Task: estimate the r²SCAN result for Zn₂Pd₉Sb [P4/mmm, no. 123].
Answer: zz component of the Zn electric-field-gradient tensor in its principal axis system 0.21 ×10²¹ V/m², Zn-site field-gradient asymmetry parameter 0.00, Zn quadrupolar coupling magnitude 0.633 MHz, highest Zn NQR frequency 0.190 MHz, zz component of the Sb electric-field-gradient tensor in its principal axis system 1.21 ×10²¹ V/m² and Sb-site field-gradient asymmetry parameter 0.00

Q: What does r²SCAN give for Al₇YN₈ [Cm, no. 8]?
A: The zz component of the Y electric-field-gradient tensor in its principal axis system is -3.58 ×10²¹ V/m² and the Y-site field-gradient asymmetry parameter is 0.14.

Task: estimate the r²SCAN result for ordered Mg₀.₂Zn₀.₈Cu₃ [P4/mmm, no. 123].
Answer: zz component of the Mg electric-field-gradient tensor in its principal axis system 0.20 ×10²¹ V/m², Mg-site field-gradient asymmetry parameter 0.00, Mg quadrupolar coupling magnitude 0.969 MHz and highest Mg NQR frequency 0.291 MHz

Q: What does r2SCAN+rVV10 give for Cs2SrH4 [I4/mmm]?
A: The zz component of the Cs electric-field-gradient tensor in its principal axis system is -2.84 ×10²¹ V/m², the Cs-site field-gradient asymmetry parameter is 0.00, the Cs quadrupolar coupling magnitude is 0.235 MHz, the highest Cs NQR frequency is 0.050 MHz, the zz component of the Sr electric-field-gradient tensor in its principal axis system is 0.23 ×10²¹ V/m² and the Sr-site field-gradient asymmetry parameter is 0.00.

Q: What does r²SCAN give for InTiMg [Pmmn, no. 59]?
A: The zz component of the Mg electric-field-gradient tensor in its principal axis system is -0.87 ×10²¹ V/m², the Mg-site field-gradient asymmetry parameter is 0.36, the Mg quadrupolar coupling magnitude is 4.18 MHz, the highest Mg NQR frequency is 1.22 MHz, the zz component of the Ti electric-field-gradient tensor in its principal axis system is -2.38 ×10²¹ V/m² and the Ti-site field-gradient asymmetry parameter is 0.86.

Q: What does r2SCAN+U give for PuScCaO₆ [P-31c, no. 163]?
A: The zz component of the Ca electric-field-gradient tensor in its principal axis system is 0.20 ×10²¹ V/m², the Ca-site field-gradient asymmetry parameter is 0.00, the Ca quadrupolar coupling magnitude is 0.202 MHz, the highest Ca NQR frequency is 0.043 MHz, the zz component of the Sc electric-field-gradient tensor in its principal axis system is 2.35 ×10²¹ V/m² and the Sc-site field-gradient asymmetry parameter is 0.00.

Task: estimate the r²SCAN result for In₃Zn₃Mg₁₀ [P-62m, no. 189].
Answer: zz component of the Zn electric-field-gradient tensor in its principal axis system 2.27 ×10²¹ V/m², Zn-site field-gradient asymmetry parameter 0.35, Zn quadrupolar coupling magnitude 6.68 MHz, highest Zn NQR frequency 1.96 MHz, zz component of the In electric-field-gradient tensor in its principal axis system 8.27 ×10²¹ V/m² and In-site field-gradient asymmetry parameter 0.65

Task: estimate the r2SCAN+rVV10 result for C₇H₇Ag₂BrO₈S [P-1, no. 2].
Answer: zz component of the S electric-field-gradient tensor in its principal axis system 0.88 ×10²¹ V/m², S-site field-gradient asymmetry parameter 0.60, S quadrupolar coupling magnitude 1.48 MHz, highest S NQR frequency 0.782 MHz, zz component of the Br electric-field-gradient tensor in its principal axis system 76.3 ×10²¹ V/m² and Br-site field-gradient asymmetry parameter 0.09

Task: estimate the r²SCAN result for ZnAgCa [Pnma, no. 62].
Answer: zz component of the Ca electric-field-gradient tensor in its principal axis system 0.45 ×10²¹ V/m², Ca-site field-gradient asymmetry parameter 0.09, Ca quadrupolar coupling magnitude 0.440 MHz, highest Ca NQR frequency 0.094 MHz, zz component of the Ag electric-field-gradient tensor in its principal axis system 4.13 ×10²¹ V/m² and Ag-site field-gradient asymmetry parameter 0.22

Q: What does r²SCAN give for CuScSi [Pnma, no. 62]?
A: The zz component of the Sc electric-field-gradient tensor in its principal axis system is -1.06 ×10²¹ V/m², the Sc-site field-gradient asymmetry parameter is 0.65, the Sc quadrupolar coupling magnitude is 5.66 MHz, the highest Sc NQR frequency is 1.16 MHz, the zz component of the Cu electric-field-gradient tensor in its principal axis system is -1.38 ×10²¹ V/m² and the Cu-site field-gradient asymmetry parameter is 0.82.

Task: estimate the r²SCAN result for Ag2PdIrF8 [P-1].
Answer: zz component of the Ag electric-field-gradient tensor in its principal axis system 3.94 ×10²¹ V/m² and Ag-site field-gradient asymmetry parameter 0.46

Q: What does r2SCAN+rVV10 give for C9H7I2Mo [P-1]?
A: The zz component of the Mo electric-field-gradient tensor in its principal axis system is 9.81 ×10²¹ V/m², the Mo-site field-gradient asymmetry parameter is 0.62, the Mo quadrupolar coupling magnitude is 5.22 MHz and the highest Mo NQR frequency is 1.47 MHz.